First-principles data

With r²SCAN+rVV10, we obtain for C15H17NO4 in P21, #4 a nearest neighbours (C–H) of 1.08 Å, a nearest neighbours (C–O) of 1.20 Å, a nearest neighbours (C–C) of 1.39 Å and a nearest neighbours (C–N) of 1.45 Å.